{"formula": "Pt4Ni3PdSi8", "sg": "Pm", "xc": "PET-OMat-S (machine-learned potential)", "volume [Å³/atom]": 14.1}
{"formula": "monoclinic Co3Ir3MoTi", "sg": "Pm, No. 6", "xc": "SevenNet-l3i5 (machine-learned potential)", "bulk modulus [GPa]": 250}